DFT results

Q: What does r2SCAN+rVV10 give for a surface O atom (bonded to 3 Ru, and to Al of the adsorbate; 0.1 Å above the adsorbate-free surface's top heavy atom) beside intact adsorbed AlEt3 on (2×2)-O_hcp/Ru(0001) at θ_O = 0.25 (areal coverage of 0.99 per square nanometer)?
A: The min. O-Ru bond distance is 2.06 Å, the largest bond length d(O–Ru) is 2.07 Å and the surface–adsorbate O–Al bond length is 1.87 Å.